Q: What does r²SCAN+rVV10 give for AsCaPt (P-6m2) (remark: doubtful: it includes the strain energy of another functional's geometry)?
A: The formation energy from the elements is -1.12 eV atom⁻¹.

Task: estimate the N12 result for Al<sub>3</sub>Cu<sub>4</sub>GaSe<sub>2</sub>Te<sub>6</sub> (P1) (remark: doubtful: it includes the strain energy of another functional's geometry).
Answer: formation energy from the elements -0.27 eV atom⁻¹

Task: estimate the optB88-vdW result for a freestanding sheet of Hf<sub>2</sub>Se<sub>10</sub>VZr<sub>2</sub> (C2/m) (1 monolayer) (remark: doubtful: it includes the strain energy of another functional's geometry).
Answer: formation energy from the elements -1.18 eV atom⁻¹

Q: What does r²SCAN+SOC give for Br<sub>3</sub>FrRb<sub>2</sub> (P-3m1) (remark: doubtful: it includes the strain energy of another functional's geometry)?
A: The formation energy from the elements is -2.06 eV atom⁻¹.

Task: estimate the r2SCAN result for MgS<sub>2</sub>Sc (R-3m).
Answer: formation energy from the elements -1.84 eV atom⁻¹

When KMnCl3 (phase not stated) is measured, the formation enthalpy is -223.4 kcal/mol (298 K, solution calorimetry).
Q: What does r2SCAN give for KMnCl3 (P4/mbm) (remark: not the ground state)?
A: The formation energy from the elements is -1.88 eV atom⁻¹.

Q: What does rev-vdW-DF2 give for AgCu<sub>2</sub>Pt (P4/mmm) (remark: doubtful: it includes the strain energy of another functional's geometry)?
A: The formation energy from the elements is -0.04 eV atom⁻¹.

Task: estimate the PBEsol result for AgCa<sub>3</sub>Cu<sub>7</sub>Zn (R-3m).
Answer: formation energy from the elements -0.13 eV atom⁻¹